DFT results

Within ωB97M(2)//PBE0-D3(BJ), the gas-phase reaction Ru(PhEt)(C4H6) → Ru(C4H6) + PhEt (C4H6: butadiene, PhEt: ethylbenzene) (remark: not checked against measurements; far from the other functionals) is found to have a ΔH_diss(298 K) of the bond of 359.4 kJ/mol.

Within r²SCAN-D4//PBE0-D3(BJ), the gas-phase reaction WF4Cl2 → WF4Cl + Cl is found to have a ΔH_diss(298 K) of the bond of 324.4 kJ/mol.

the gas-phase reaction Sc(tBu)3 → Sc(tBu)2 + tBu was studied in PBE0-D3(BJ) (remark: not checked against measurements), where its ΔH_diss(298 K) of the bond equals 243.2 kJ/mol and its entropy of reaction, ΔS_rxn (T = 298 K, P = 1 bar) equals 209 J/(mol K).

Within CCSD(T)//PBE0-D3(BJ), the gas-phase reaction GeF3(OH) → GeF3 + OH (remark: not checked against measurements) is found to have a ΔH_diss(298 K) of the bond of 444.9 kJ/mol.

the gas-phase reaction YCp2(OiPr) → YCp2 + OiPr was studied in ωB97M-V//PBE0-D3(BJ) (remark: not checked against measurements), where its ΔH_diss(298 K) of the bond equals 491.5 kJ/mol, its free energy change ΔG for the reaction at 298 K, 1 bar equals 439 kJ/mol, its free energy change ΔG for the reaction at 500 K, 1 bar equals 401 kJ/mol and its free energy change ΔG for the reaction at 700 K, 1 bar equals 362 kJ/mol.

the gas-phase reaction Ni(dmae)2 → Ni(dmae) + dmae (dmae: 2-dimethylaminoethoxo) was studied in ωB97M-V//PBE0-D3(BJ) (remark: not checked against measurements; unsure, as CCSD(T) disagrees; a ground state's spin is unsure), where its ΔH_diss(298 K) of the bond equals 434.5 kJ/mol, its free energy change ΔG for the reaction at 298 K, 1 bar equals 362 kJ/mol, its free energy change ΔG for the reaction at 500 K, 1 bar equals 311 kJ/mol and its free energy change ΔG for the reaction at 700 K, 1 bar equals 261 kJ/mol.

the gas-phase reaction TaBr → Ta + Br was studied in r²SCAN-D4//PBE0-D3(BJ) (remark: spin-orbit coupling is treated only roughly; a ground state's spin is unsure), where its ΔH_diss(298 K) of the bond equals 371.6 kJ/mol.

the gas-phase reaction Ti(NMe2)3(NC4H8) → Ti(NMe2)3 + NC4H8 (NC4H8: pyrrolidino) was studied in PBE0-D3(BJ) (remark: not checked against measurements), where its ΔH_diss(298 K) of the bond equals 310.3 kJ/mol and its entropy of reaction, ΔS_rxn (T = 298 K, P = 1 bar) equals 177 J/(mol K).